vdW-DF2 run on SrCaTe4 (space group P4/nbm) finished: formation energy = -1.13 eV per atom
PET-OMat-S+D3(BJ) (machine-learned potential) run on As3PSe6 (space group Cm) finished: formation energy = -0.06 eV per atom
r2SCAN+rVV10 run on BaNi2SnSb (space group P4/nmm) finished: volume = 21.5 Å³ per atom
rev-vdW-DF2 run on BaRhCu2 (space group R-3m) finished: density of states within about 0.2 eV of the Fermi level = 0.527 states/eV per atom, mean Fermi velocity = 4.634 10⁵ m/s
r2SCAN run on Co3Zn (space group P-6m2) finished: calculated band gap = 0.00 eV
r2SCAN+SOC run on Ba2Nb5O9 (space group P4/mmm), Au substituting for Nb (5-fold site), 1 in 10 (remark: doubtful: it includes the strain energy of another functional's geometry) finished: substitution energy = 4.35 eV
r2SCAN run on HfCrRuAl (space group F-43m), Mo substituting for Cr, 1 in 8 (remark: doubtful: the moment doesn't fit the electron count, so bands are partly filled on this k-mesh) finished: net spin moment of the cell = 23.78 μB, largest spin moment on one atom = 3.265 μB
OFR2 run on Sr2Pt4Zn3In (space group P-4m2), neutral Sr_Pt defect (site 1 of 3), 30 atoms per supercell finished: density of states within about 0.4 eV of the Fermi level = 0.413 states/eV per atom
optB88-vdW run on Ta2WS5Se (space group Cm), Te_S defect (site 3 of 3), 1/20 substitution finished: density of states within about 0.4 eV of the Fermi level = 0.536 states/eV per atom
LDA run on PtCu5Ni (space group P1) finished: density of states within about 0.4 eV of the Fermi level = 0.543 states/eV per atom
r2SCAN+rVV10 run on Cu2Al2Se3Te (space group C2) (remark: doubtful: it includes the strain energy of another functional's geometry) finished: formation energy = -0.63 eV per atom
r2SCAN run on AuO (space group C2/c) finished: volume = 16.0 Å³ per atom
HSE06 run on CN (space group Pnnm), Se_N defect, 1/32 substitution finished: substitution energy = 9.50 eV
r2SCAN+rVV10 run on scheelite-type SrCrO4 finished: formation energy = -2.59 eV per atom; vs measured: SrCrO4 (monoclinic, P21/c): formation enthalpy = -1435 kJ/mol
PBEsol run on Nb3TiC2Ge2 (space group P3m1), (11-20) surface, 6.3 Å film finished: work function = 3.99 eV
r2SCAN run on MoIr5Al4 (space group P4/mmm), neutral Ir vacancy (site 3 of 3), 40-atom cell finished: mean outward shift of the defect site's first shell of neighbours = -0.040 Å, largest shift of a host atom = 0.128 Å